Relaxed structures from a DFT study of V on Si's site at the Si core of the 90° Shockley partial in SiC (F-43m)

They can include metastable forms and reference structures, such as a clean host or a free molecule. Learned potentials proposed many of the starting structures, and made any amorphous part.

The defect in the dipole's cell (C288Si287V, charge +1), relaxed in r2SCAN:
576
Lattice="15.0888 -15.1411 0.0158 16.9147 15.1411 -0.0209 0 0 12.3218" pbc="T T T"
Si 17.455 -12.285 0.011
C 12.053 -10.413 0.01
Si 13.836 -9.778 0.009
C 8.441 -7.88 0.017
C 13.823 -7.881 0.007
Si 15.609 -7.255 0.006
Si 10.238 -7.242 0.007
C 15.645 -5.363 0.005
C 20.928 -5.383 0.006
Si 22.7 -4.787 0.022
Si 6.593 -4.698 0.009
Si 12.093 -4.712 0.005
Si 17.435 -4.735 0.003
C 22.753 -2.902 0.024
C 27.843 -2.917 0.007
C 6.511 -2.804 0.006
C 12.198 -2.818 0.002
C 17.542 -2.845 0
Si 2.86 -2.196 0.007
Si 14.047 -2.192 0.002
C 2.611 -0.309 0.031
C 14.302 -0.311 0.002
Si 0.805 0.322 0.003
Si 6.04 0.365 0.016
C 16.282 2.213 -0.003
C 27.267 2.159 0.005
Si 18.085 2.844 -0.006
Si 29.042 2.83 -0.007
Si 12.83 2.901 -0.001
C 18.155 4.734 0
C 23.549 4.683 0.028
C 12.867 4.764 0.005
Si 25.351 5.329 0.005
Si 14.631 5.379 0.002
Si 19.951 5.354 0.004
C 9.339 7.24 -0.003
C 14.634 7.255 0.006
C 19.965 7.253 0.002
Si 11.103 7.853 0.019
Si 16.398 7.888 -0.001
Si 21.753 7.886 0.006
C 11.08 9.714 0.047
C 16.359 9.774 -0.004
C 21.727 9.79 -0.003
Si 12.825 10.355 0.005
Si 18.121 10.408 -0.008
C 18.021 12.297 -0.017
Si 14.466 12.908 -0.018
Si 10.936 0.5 0.129
Si 23.545 2.755 0.065
Si 24.523 -2.324 0.17
C 25.056 -0.5 0.606
Si 8.831 0.513 1.135
C 26.589 -0.493 1.316
C 13.051 -12.934 1.546
Si 14.812 -12.295 1.55
C 14.737 -10.405 1.549
C 20.031 -10.37 1.531
Si 16.505 -9.771 1.547
C 11.131 -7.886 1.547
C 16.491 -7.885 1.545
C 21.776 -7.885 1.538
Si 12.932 -7.255 1.548
Si 18.262 -7.252 1.544
Si 23.546 -7.294 1.55
C 12.968 -5.35 1.548
C 18.293 -5.37 1.543
C 7.544 -5.297 1.55
Si 20.069 -4.755 1.545
Si 9.359 -4.686 1.528
Si 14.778 -4.73 1.546
C 20.151 -2.87 1.539
C 14.886 -2.835 1.547
C 9.435 -2.715 1.452
Si 16.706 -2.203 1.538
Si 11.385 -2.131 1.537
C 22.173 -0.382 1.489
C 16.942 -0.317 1.526
Si 18.768 0.311 1.498
Si 30.17 0.312 1.511
C 3.259 2.228 1.533
C 13.655 2.225 1.541
C 18.964 2.2 1.528
C 8.453 2.311 1.466
Si 20.798 2.804 1.533
Si 4.98 2.903 1.517
Si 15.434 2.855 1.54
Si 10.207 2.953 1.524
C 15.497 4.739 1.542
C 20.847 4.709 1.543
C 26.244 4.667 1.539
C 10.22 4.796 1.537
Si 6.696 5.401 1.508
Si 11.991 5.384 1.544
Si 17.277 5.369 1.54
C 17.289 7.259 1.541
C 22.665 7.252 1.55
Si 13.746 7.874 1.547
Si 19.067 7.889 1.54
C 13.711 9.75 1.548
C 19.034 9.785 1.536
Si 15.458 10.395 1.536
Si 20.81 10.426 1.534
C 15.366 12.28 1.523
Si 17.101 12.93 1.522
C 16.884 14.822 1.518
Si 11.131 -9.806 1.552
Si 7.541 -7.238 1.559
C 23.541 -5.447 1.559
Si 25.29 -4.838 1.625
C 3.803 -2.817 1.55
Si 21.926 -2.273 1.553
Si 26.963 -2.329 1.555
Si 5.574 -2.148 1.561
C 5.33 -0.261 1.612
C 11.777 -0.286 1.589
Si 3.47 0.344 1.563
Si 13.525 0.339 1.558
Si 26.268 2.726 1.552
Si 22.654 5.326 1.567
C 11.987 7.244 1.556
C 25.262 -2.995 1.714
C 24.385 2.108 1.656
Si 23.921 0.231 1.869
C 9.165 -0.249 2.888
V 8.557 -2.067 3.019
C 29.276 -0.336 3.011
Si 21.343 0.268 3.019
Si 27.4 0.264 2.963
Si 7.578 2.945 3.012
C 7.581 4.796 3.041
C 15.713 -12.926 3.089
Si 17.461 -12.286 3.092
C 12.05 -10.421 3.089
C 17.394 -10.403 3.087
Si 13.834 -9.783 3.088
Si 19.148 -9.761 3.081
C 8.442 -7.884 3.097
C 13.823 -7.886 3.086
C 19.132 -7.89 3.083
Si 15.609 -7.257 3.085
Si 20.895 -7.275 3.08
Si 10.239 -7.244 3.085
C 15.647 -5.366 3.085
C 20.904 -5.418 3.085
C 10.262 -5.308 3.074
Si 22.67 -4.847 3.092
Si 6.633 -4.654 3.095
Si 12.091 -4.706 3.088
Si 17.435 -4.736 3.083
C 22.676 -3.02 3.089
C 27.846 -2.903 3.102
C 12.184 -2.803 3.097
C 17.539 -2.848 3.08
C 6.569 -2.697 3.093
Si 2.851 -2.199 3.088
Si 14.048 -2.188 3.091
Si 19.33 -2.224 3.077
C 2.619 -0.308 3.087
C 14.308 -0.305 3.112
C 19.55 -0.336 3.056
Si 0.816 0.323 3.07
Si 16.118 0.327 3.086
Si 10.921 0.387 3.091
C 16.29 2.213 3.078
C 21.66 2.156 3.096
C 27.243 2.164 3.065
C 5.826 2.344 3.068
C 11.033 2.258 3.06
Si 18.092 2.842 3.073
Si 29.031 2.819 3.061
Si 12.807 2.869 3.076
C 12.851 4.742 3.083
C 18.16 4.735 3.078
C 23.546 4.681 3.129
Si 25.351 5.324 3.087
Si 9.342 5.4 3.073
Si 14.623 5.368 3.082
Si 19.956 5.355 3.082
C 14.628 7.247 3.085
C 9.337 7.251 3.082
C 19.973 7.261 3.08
Si 11.106 7.848 3.102
Si 16.394 7.883 3.081
Si 21.765 7.897 3.085
C 11.089 9.699 3.129
C 16.356 9.77 3.077
C 21.749 9.819 3.076
Si 12.824 10.358 3.094
Si 18.117 10.405 3.074
C 18.016 12.294 3.064
Si 14.461 12.917 3.056
Si 6.008 0.495 3.211
Si 23.534 2.755 3.186
Si 24.357 -2.349 3.267
C 23.845 -0.514 3.732
Si 8.107 0.495 4.256
C 22.306 -0.503 4.404
C 26.733 -0.38 4.548
C 8.445 2.308 4.541
C 13.037 -12.938 4.623
Si 14.806 -12.3 4.628
C 14.733 -10.409 4.629
C 20.03 -10.367 4.629
Si 11.149 -9.784 4.63
Si 16.503 -9.774 4.627
C 11.141 -7.874 4.625
C 16.488 -7.888 4.626
C 21.778 -7.884 4.62
Si 12.937 -7.25 4.626
Si 18.259 -7.256 4.623
Si 23.546 -7.284 4.637
Si 7.54 -7.24 4.638
C 12.973 -5.351 4.623
C 18.288 -5.377 4.624
C 23.543 -5.43 4.645
C 7.546 -5.301 4.632
Si 20.062 -4.768 4.623
Si 9.361 -4.69 4.614
Si 14.781 -4.73 4.625
C 20.137 -2.894 4.621
C 3.784 -2.837 4.628
C 14.893 -2.84 4.626
C 9.43 -2.729 4.614
Si 21.908 -2.33 4.611
Si 26.958 -2.273 4.632
Si 5.537 -2.151 4.635
Si 16.708 -2.204 4.622
Si 11.337 -2.137 4.644
C 16.945 -0.318 4.622
Si 3.412 0.336 4.645
Si 13.458 0.349 4.649
Si 18.749 0.315 4.603
Si 30.149 0.31 4.57
C 3.253 2.228 4.621
C 13.643 2.226 4.621
C 18.952 2.205 4.617
Si 20.778 2.818 4.621
Si 26.339 2.805 4.637
Si 4.977 2.908 4.619
Si 10.201 2.906 4.6
Si 15.431 2.851 4.618
C 15.495 4.736 4.621
C 20.84 4.72 4.627
C 26.279 4.712 4.622
C 10.215 4.767 4.608
Si 22.647 5.338 4.649
Si 6.698 5.398 4.592
Si 11.985 5.373 4.626
Si 17.276 5.365 4.619
C 11.985 7.236 4.638
C 17.287 7.255 4.62
C 22.662 7.258 4.63
Si 13.746 7.868 4.627
Si 19.066 7.884 4.62
C 13.713 9.742 4.628
C 19.03 9.777 4.614
Si 15.458 10.396 4.616
Si 20.803 10.416 4.616
C 15.364 12.286 4.602
Si 17.102 12.932 4.602
C 16.886 14.824 4.584
Si 25.3 -4.827 4.684
C 25.277 -2.975 4.74
C 5.162 -0.285 4.679
C 11.589 -0.26 4.694
C 24.557 2.141 4.741
Si 24.988 0.258 4.954
C 7.823 -0.283 5.968
Si 21.516 0.258 6.048
C 10.27 -5.323 6.149
Si 8.288 -2.129 6.104
C 19.637 -0.339 6.103
C 29.359 -0.339 6.126
Si 27.566 0.263 6.082
C 21.692 2.157 6.138
C 5.874 2.253 6.143
Si 7.588 2.929 6.101
C 7.58 4.783 6.124
Si 9.344 5.388 6.148
C 18.021 12.297 6.148
Si 14.466 12.908 6.144
C 15.707 -12.926 6.17
Si 17.456 -12.285 6.172
C 12.053 -10.413 6.172
C 17.394 -10.398 6.168
Si 13.836 -9.778 6.171
Si 19.147 -9.744 6.162
C 8.442 -7.881 6.178
C 13.823 -7.882 6.168
C 19.137 -7.871 6.163
Si 15.609 -7.255 6.167
Si 20.906 -7.256 6.161
Si 10.239 -7.245 6.164
C 15.646 -5.363 6.167
C 20.928 -5.384 6.167
Si 22.7 -4.787 6.183
Si 6.593 -4.699 6.174
Si 12.094 -4.714 6.162
Si 17.435 -4.735 6.165
C 22.753 -2.902 6.185
C 27.843 -2.917 6.168
C 6.511 -2.806 6.163
C 12.2 -2.819 6.161
C 17.542 -2.846 6.163
Si 2.86 -2.196 6.176
Si 14.046 -2.194 6.164
Si 19.341 -2.222 6.154
C 2.613 -0.309 6.192
C 14.301 -0.312 6.166
Si 0.805 0.322 6.165
Si 16.103 0.325 6.153
Si 6.042 0.363 6.18
C 16.282 2.213 6.159
C 27.267 2.159 6.166
C 11.075 2.347 6.154
Si 18.084 2.843 6.156
Si 23.545 2.755 6.226
Si 29.042 2.83 6.155
Si 12.829 2.902 6.162
C 18.154 4.734 6.162
C 23.549 4.683 6.19
C 12.868 4.765 6.166
Si 25.351 5.329 6.166
Si 14.631 5.38 6.164
Si 19.95 5.354 6.166
C 9.339 7.24 6.158
C 14.635 7.255 6.167
C 19.965 7.253 6.163
Si 11.103 7.852 6.18
Si 16.398 7.888 6.161
Si 21.752 7.885 6.168
C 11.08 9.714 6.208
C 16.359 9.774 6.157
C 21.727 9.789 6.157
Si 12.825 10.355 6.166
Si 18.121 10.408 6.154
Si 24.523 -2.324 6.331
Si 10.921 0.506 6.302
C 25.056 -0.5 6.767
Si 8.818 0.508 7.33
C 26.589 -0.493 7.477
C 9.405 -2.732 7.601
C 8.451 2.317 7.625
C 13.051 -12.934 7.708
Si 14.812 -12.295 7.711
C 14.737 -10.405 7.71
C 20.031 -10.369 7.69
Si 11.13 -9.804 7.713
Si 16.505 -9.771 7.708
C 11.129 -7.882 7.709
C 16.491 -7.885 7.707
C 21.776 -7.885 7.697
Si 12.93 -7.253 7.709
Si 18.262 -7.252 7.705
Si 23.546 -7.294 7.711
Si 7.542 -7.233 7.721
C 18.293 -5.37 7.705
C 23.542 -5.447 7.72
C 7.546 -5.296 7.708
C 12.964 -5.349 7.709
Si 20.068 -4.755 7.706
Si 9.362 -4.663 7.669
Si 14.774 -4.729 7.708
C 20.151 -2.871 7.701
C 3.818 -2.814 7.717
C 14.881 -2.836 7.71
Si 21.926 -2.273 7.715
Si 26.963 -2.329 7.716
Si 16.702 -2.204 7.701
Si 5.598 -2.144 7.731
Si 11.342 -2.146 7.687
C 22.173 -0.382 7.65
C 11.76 -0.297 7.75
C 16.94 -0.318 7.688
Si 3.474 0.344 7.724
Si 13.507 0.332 7.72
Si 18.767 0.311 7.659
Si 30.17 0.313 7.672
C 3.26 2.228 7.694
C 13.65 2.221 7.702
C 18.963 2.199 7.689
Si 26.268 2.727 7.713
Si 20.797 2.804 7.694
Si 4.98 2.904 7.677
Si 15.429 2.852 7.702
Si 10.203 2.95 7.686
C 15.496 4.737 7.703
C 20.847 4.71 7.704
C 26.243 4.668 7.7
C 10.22 4.795 7.699
Si 22.654 5.327 7.729
Si 6.697 5.4 7.667
Si 11.99 5.383 7.705
Si 17.276 5.369 7.702
C 11.988 7.243 7.717
C 17.289 7.259 7.702
C 22.666 7.253 7.71
Si 13.746 7.874 7.708
Si 19.069 7.89 7.701
C 13.711 9.749 7.71
C 19.037 9.787 7.697
Si 15.459 10.395 7.698
Si 20.815 10.429 7.697
C 15.366 12.281 7.685
Si 17.102 12.93 7.685
C 16.885 14.822 7.679
Si 25.29 -4.838 7.786
C 5.333 -0.259 7.774
C 24.385 2.108 7.817
C 25.262 -2.996 7.875
Si 23.921 0.231 8.03
C 9.095 -0.278 9.055
Si 27.4 0.265 9.124
C 15.714 -12.926 9.25
C 17.395 -10.403 9.248
Si 13.833 -9.781 9.249
Si 19.149 -9.761 9.241
C 13.822 -7.884 9.248
C 19.132 -7.89 9.243
Si 15.608 -7.256 9.246
Si 20.896 -7.276 9.241
Si 10.234 -7.23 9.246
C 15.645 -5.366 9.246
C 20.904 -5.419 9.246
C 10.253 -5.297 9.234
Si 12.079 -4.703 9.248
Si 17.433 -4.736 9.244
C 17.537 -2.849 9.241
Si 2.858 -2.198 9.249
Si 19.329 -2.224 9.238
Si 8.591 -2.1 9.18
C 2.62 -0.307 9.248
C 19.549 -0.336 9.217
C 29.276 -0.335 9.172
Si 0.818 0.324 9.231
Si 16.111 0.325 9.246
Si 21.343 0.268 9.18
C 11.017 2.237 9.22
C 16.288 2.212 9.239
C 27.243 2.165 9.226
C 5.823 2.35 9.228
Si 18.09 2.841 9.234
Si 29.031 2.82 9.222
Si 7.577 2.95 9.174
Si 12.793 2.857 9.236
C 12.847 4.735 9.244
C 18.16 4.735 9.239
C 7.58 4.8 9.202
Si 25.351 5.327 9.248
Si 9.343 5.4 9.234
Si 14.619 5.364 9.243
Si 19.957 5.358 9.243
C 14.628 7.244 9.246
C 9.338 7.251 9.243
C 19.976 7.264 9.241
Si 16.394 7.882 9.242
Si 21.769 7.904 9.246
C 16.357 9.77 9.238
C 21.759 9.83 9.237
Si 18.119 10.406 9.235
C 18.02 12.295 9.225
Si 14.461 12.917 9.217
Si 17.462 -12.286 9.253
C 12.049 -10.419 9.25
C 8.441 -7.882 9.258
Si 22.67 -4.847 9.253
Si 6.647 -4.639 9.254
C 22.676 -3.021 9.25
C 27.845 -2.903 9.263
C 12.161 -2.803 9.257
C 6.642 -2.668 9.251
Si 14.028 -2.189 9.251
C 14.301 -0.307 9.271
Si 10.869 0.35 9.252
C 21.66 2.157 9.257
Si 23.534 2.756 9.346
C 23.546 4.682 9.29
Si 11.106 7.848 9.263
C 11.089 9.699 9.29
Si 12.824 10.358 9.255
Si 24.357 -2.349 9.428
Si 6.008 0.502 9.375
C 23.845 -0.514 9.893
Si 8.104 0.516 10.404
C 22.306 -0.503 10.565
C 26.733 -0.38 10.709
Si 30.149 0.31 10.731
C 8.439 2.32 10.709
C 16.886 14.825 10.744
C 13.037 -12.937 10.783
Si 14.806 -12.3 10.788
C 14.734 -10.409 10.79
C 20.03 -10.365 10.791
Si 11.148 -9.78 10.791
Si 16.503 -9.774 10.788
C 11.138 -7.867 10.786
C 16.488 -7.888 10.787
C 21.778 -7.883 10.782
Si 18.259 -7.256 10.784
Si 23.546 -7.284 10.798
Si 7.54 -7.234 10.798
Si 12.935 -7.247 10.787
C 18.288 -5.377 10.785
C 23.544 -5.43 10.806
C 7.546 -5.299 10.795
C 12.969 -5.348 10.785
Si 20.062 -4.769 10.784
Si 25.3 -4.827 10.844
Si 9.358 -4.663 10.786
Si 14.777 -4.729 10.785
C 20.137 -2.895 10.781
C 3.8 -2.832 10.783
C 14.887 -2.84 10.784
C 9.397 -2.732 10.787
Si 21.908 -2.33 10.772
Si 26.957 -2.273 10.793
Si 16.704 -2.204 10.781
Si 5.562 -2.144 10.784
Si 11.299 -2.15 10.812
C 5.16 -0.283 10.842
C 16.944 -0.319 10.781
Si 3.413 0.336 10.806
Si 13.448 0.343 10.806
Si 18.748 0.315 10.763
C 3.253 2.228 10.783
C 13.639 2.223 10.781
C 18.951 2.205 10.777
Si 15.428 2.849 10.777
Si 20.778 2.819 10.782
Si 26.339 2.806 10.798
Si 4.976 2.91 10.78
Si 10.195 2.904 10.757
C 15.493 4.735 10.782
C 20.84 4.72 10.788
C 26.279 4.713 10.783
C 10.216 4.766 10.77
Si 22.647 5.339 10.81
Si 6.698 5.4 10.754
Si 11.984 5.372 10.786
Si 17.275 5.365 10.78
C 11.986 7.235 10.799
C 17.288 7.255 10.781
C 22.663 7.26 10.791
Si 13.746 7.868 10.788
Si 19.067 7.885 10.781
C 13.713 9.741 10.788
C 19.033 9.78 10.774
Si 15.458 10.396 10.776
Si 20.809 10.42 10.774
C 15.365 12.286 10.762
Si 17.102 12.932 10.761
C 25.277 -2.975 10.901
C 11.582 -0.269 10.853
C 24.558 2.142 10.902
Si 24.988 0.258 11.115
C 7.82 -0.277 12.121
Si 8.285 -2.121 12.235
Si 21.516 0.259 12.209
Si 27.566 0.263 12.242
C 15.707 -12.926 12.331
C 17.394 -10.398 12.329
Si 19.147 -9.744 12.324
C 19.137 -7.871 12.325
Si 20.906 -7.256 12.323
C 10.267 -5.316 12.32
Si 19.341 -2.222 12.313
C 19.637 -0.339 12.263
C 29.359 -0.339 12.287
Si 16.104 0.326 12.312
C 21.692 2.157 12.298
C 5.873 2.255 12.306
C 11.073 2.344 12.314
Si 7.585 2.934 12.26
C 7.579 4.786 12.289
Si 9.344 5.388 12.307
